Simulation summary

formula  case  theory  remark  C_Q(¹⁷O) [MHz]
amorphous InGaZnO4 of low density (4.75 g/cm³)  O atom (bonded to 2 In, 1 Ga and 1 Zn; 3.03 Å from the defect) at an O vacancy (charge 0; the missing O was bonded to 1 In and 3 Zn; nearest metals Zn at 1.6 Å, In at 1.6 Å, Zn at 2.3 Å, Zn at 3.0 Å and Zn at 3.1 Å)  LAK on r2SCAN geometries  such values missed their lab check; a learned potential made the glass; includes a lasting rearrangement of the glass  3.40